First-principles data

| Crystal | System | Theory | Remark | Result |
|---|---|---|---|---|
| HCOOH on non-crystalline SiO<sub>2</sub> with 4.1 F per nm² | non-dissociative adsorption, θ = 0.69 nm⁻² | RPBE-D3//r2SCAN+rVV10 | not checked against measurements; one small patch, and a learned potential made the glass; the surface is metastable, as it has a lower form | adsorption energy E<sub>ads</sub> (negative = exothermic) -0.24 eV |
| adsorbed BCl<sub>3</sub> on bare Ti(0001) | non-dissociative adsorption, θ = 0.84 nm⁻² | rev-vdW-DF2 | the same calculation in r2SCAN+rVV10 missed its lab check; the program warned about an electronic state; at best metastable, as a reacted form is lower in r2SCAN+rVV10 | adsorption energy E<sub>ads</sub> (negative = exothermic) -2.76 eV |
| hexafluoroacetylacetone (enol) adsorbed on bare Si(100), with buckled dimers (p(2×2)) | coverage 0.85 per nm², intact | rev-vdW-DF2//r2SCAN+rVV10 | the same calculation in r2SCAN+rVV10 missed its lab check | adsorption energy E<sub>ads</sub> (negative = exothermic) -2.76 eV |
| Si<sub>2</sub>Cl<sub>6</sub> adsorbate on NiSi<sub>2</sub>(111), Si-terminated | - | optB88-vdW//rev-vdW-DF2 | the same calculation in rev-vdW-DF2 missed its lab check | E<sub>ads</sub> (negative if bound) -0.65 eV; ΔE<sub>form</sub> with HCl, SiH<sub>4</sub> and H<sub>2</sub> gases as the energy reference -5.57 eV |
| AlH<sub>2</sub>Br on Mo(110) | - | r2SCAN+rVV10//rev-vdW-DF2 | the same calculation in rev-vdW-DF2 missed its lab check; some starts fell apart, so it may be short-lived | E<sub>ads</sub> (negative if bound) -3.49 eV; formation energy relative to Al(s), HBr(g) and H<sub>2</sub>(g) -3.59 eV |
| Mo(CO)6 adsorbed on a bare RuAl(110) slab | molecular adsorbate, areal density 1.00 nm⁻² | r2SCAN+rVV10 | this method missed its lab check; at best metastable, as a reacted form is lower in r2SCAN+rVV10 | adsorption energy E<sub>ads</sub> (negative = exothermic) -3.82 eV |
| fluorinated m-HfO<sub>2</sub>(-111) (18.3 F/nm²) with adsorbed AsH<sub>3</sub> | non-dissociative adsorption, θ = 0.76 nm⁻² | r2SCAN+rVV10 | not checked against measurements; the surface is metastable, as it has a lower form; a bond of the surface opens | adsorption energy E<sub>ads</sub> (negative = exothermic) -0.53 eV |
| NH<sub>3</sub> on Rh(111) | - | rev-vdW-DF2 | this method missed its lab check | E<sub>ads</sub> (negative if bound) -1.14 eV |
| tBuOH adsorbed on bare Ru(0001) | coverage 0.99 per nm², intact | vdW-DF2 | the same calculation in r2SCAN+rVV10 missed its lab check | adsorption energy E<sub>ads</sub> (negative = exothermic) -0.68 eV |
| C<sub>2</sub>H<sub>4</sub> on an initially clean (100) surface of TiN | non-dissociative adsorption, θ = 0.86 nm⁻² | RPBE | the same calculation in r2SCAN+rVV10 missed its lab check | adsorption energy E<sub>ads</sub> (negative = exothermic) -0.02 eV |
| MoO2Cl2 adsorbed on fluorinated rutile SnO2(110), with 4.7 terminal F and 4.7 bridging F per nm² | coverage 0.78 per nm², intact | HSE06-D3//r2SCAN+rVV10 | not checked against measurements; depends on the slab's thickness; at best metastable, as a reacted form is lower in r2SCAN+rVV10 | adsorption energy E<sub>ads</sub> (negative = exothermic) -0.65 eV |
| NiCp2 adsorbed on Ni/Si-terminated NiSi(010) (axes b < a < c) | - | optB88-vdW//rev-vdW-DF2 | the same calculation in rev-vdW-DF2 missed its lab check | E<sub>ads</sub> (negative if bound) -2.07 eV; formation energy relative to Ni(s), CH<sub>4</sub>(g) and H<sub>2</sub>(g) 10.80 eV |
| C2H2 adsorbed on Si-terminated tetragonal MoSi2(112) | - | r2SCAN+rVV10//rev-vdW-DF2 | the same calculation in rev-vdW-DF2 missed its lab check | E<sub>ads</sub> (negative if bound) -2.58 eV; E<sub>f</sub> (vs. CH<sub>4</sub>(g), H<sub>2</sub>(g)) 2.33 eV |
| adsorbed WCl<sub>5</sub> on bare Ir(111) | non-dissociative adsorption, θ = 0.98 nm⁻² | rev-vdW-DF2 | the same calculation in r2SCAN+rVV10 missed its lab check | adsorption energy E<sub>ads</sub> (negative = exothermic) -3.37 eV |
| AlI on Cu(111) | - | r2SCAN+rVV10//rev-vdW-DF2 | the same calculation in rev-vdW-DF2 missed its lab check | E<sub>ads</sub> (negative if bound) -2.72 eV; formation energy relative to Al(s), HI(g) and H<sub>2</sub>(g) -1.86 eV |
| Si(OEt)4 adsorbed on 4H-SiC(0001), with one OH on each top Si atom | non-dissociative adsorption, θ = 0.56 nm⁻² | ωB97M-V//r2SCAN+rVV10 | not checked against measurements; an idealized termination | adsorption energy E<sub>ads</sub> (negative = exothermic) -1.00 eV |